Computed values

Task: estimate the r2SCAN+SOC result for orthorhombic V11Pt(001) (Immm, #71) (slab thickness = 18.7 Å).
Answer: DOS within ~0.2 eV of E_F 1.101 states/eV per atom

Q: What does DFT-PBEsol give for tetragonal Ba8Mg(101) (I4/mmm, #139) (slab thickness = 9.0 Å)?
A: The DOS within ~0.2 eV of E_F is 1.726 states/eV per atom.

Q: What does DFT-PBEsol give for the (10-10) surface of Nb2CuAl3 (P63/mmc) (8.8 Å film)?
A: The DOS within ~0.2 eV of E_F is 0.625 states/eV per atom.

Q: What does HISS give for rhombohedral Sc4IrCu2Al(10-10) (R-3m, #166) (slab thickness = 4.0 Å)?
A: The DOS within ~0.2 eV of E_F is 0.686 states/eV per atom.

Task: estimate the DFT-HSE06 result for Hf4CuZn3 (P4/mmm).
Answer: DOS within ~0.2 eV of E_F 0.582 states/eV per atom

Task: estimate the DFT-PBEsol result for a (100) film of LaPdSb2 (about 9 Å thick, with As for the outermost Sb).
Answer: DOS within ~0.2 eV of E_F 0.591 states/eV per atom

Q: What does MS-B86bl give for a slab cut parallel to the (10-11) plane of IrRh2In4 (film thickness ~8 Å, plane indexed on the ordered lattice)?
A: The DOS within ~0.2 eV of E_F is 0.620 states/eV per atom.

Q: What does DFT-HSE06 give for monoclinic Sc2Hf2N3 (C2/m, #12)?
A: The DOS within ~0.2 eV of E_F is 0.233 states/eV per atom.

Q: What does DFT-HSE06 give for L12-ordered CrPt3(111) (slab thickness = 6.7 Å)?
A: The DOS within ~0.2 eV of E_F is 0.434 states/eV per atom, the spin polarisation in the vicinity of the Fermi level is 25.96 % and the highest spin magnetic moment among all atomic sites is 3.696 μ_B.

Task: estimate the DFT-HSE06 result for orthorhombic Hf2ZrIrN(110) (Cmcm, #63) (slab thickness = 12.4 Å).
Answer: DOS within ~0.2 eV of E_F 0.437 states/eV per atom

Q: What does N12 give for a slab cut parallel to the (100) plane of Ag4Al3 (~11 Å slab cut parallel to {211} of the cubic parent structure, with Hg occupying the outermost Ag sites) (remark: doubtful)?
A: The DOS within ~0.2 eV of E_F is 0.285 states/eV per atom.

Task: estimate the DFT-r2SCAN result for a slab cut parallel to the (11-20) plane of BaLa3 (about 11 Å thick, with strontium in place of the outermost barium).
Answer: DOS within ~0.2 eV of E_F 1.542 states/eV per atom

Task: estimate the r2SCAN+SOC result for the (001) surface of Zr4TaN4 (I4/m) (4.6 Å film).
Answer: DOS within ~0.2 eV of E_F 0.442 states/eV per atom

Q: What does DFT-HSE06 give for orthorhombic Sn2Ge3C (Imm2, #44)?
A: The DOS within ~0.2 eV of E_F is 0.086 states/eV per atom.

Q: What does DFT-PBEsol give for triclinic Au3Ag2In2(001) (P-1, #2) (slab thickness = 6.6 Å) (remark: doubtful)?
A: The DOS within ~0.2 eV of E_F is 0.371 states/eV per atom.

Task: estimate the DFT-PBEsol result for trigonal Ti6Bi2N(0001) (P-3m1, #164) (slab thickness = 4.8 Å).
Answer: DOS within ~0.2 eV of E_F 1.506 states/eV per atom

Task: estimate the MS-PBEl result for a slab cut parallel to the (101) plane of PtGaSi (~10 Å thick, indexed on the ordered crystal's axes, outermost Ga replaced by In) (remark: doubtful).
Answer: DOS within ~0.2 eV of E_F 0.449 states/eV per atom

Q: What does DFT-r2SCAN give for orthorhombic Pt3Cu2In(010) (Cmmm, #65) (slab thickness = 12.1 Å)?
A: The DOS within ~0.2 eV of E_F is 0.372 states/eV per atom.

Q: What does DFT-r2SCAN give for hexagonal SrPd2Al (P6_3/mmc, #194)?
A: The DOS within ~0.2 eV of E_F is 0.406 states/eV per atom.

Task: estimate the DFT-PBEsol result for rhombohedral Cu3Al2(10-11) (R-3m, #166) (slab thickness = 9.3 Å) (remark: doubtful).
Answer: DOS within ~0.2 eV of E_F 0.329 states/eV per atom

Q: What does DFT (LDA) give for the (11-20) surface of InSnSb (R3m) (4.2 Å film) (remark: doubtful)?
A: The DOS within ~0.2 eV of E_F is 0.425 states/eV per atom.

Task: estimate the MVS result for tetragonal VZnGa2 (I-4m2, #119).
Answer: DOS within ~0.2 eV of E_F 0.446 states/eV per atom and average electron speed at the Fermi level 4.095 10⁵ m/s

Task: estimate the DFT-r2SCAN result for the (0001) surface of Ta3Te4 (P63/m) (3.6 Å film).
Answer: DOS within ~0.2 eV of E_F 0.628 states/eV per atom

Task: estimate the DFT-r2SCAN result for tetragonal MnAl(101) (P4/mmm, #123) (slab thickness = 8.5 Å).
Answer: DOS within ~0.2 eV of E_F 0.553 states/eV per atom, spin polarisation in the vicinity of the Fermi level -37.66 % and highest spin magnetic moment among all atomic sites 3.341 μ_B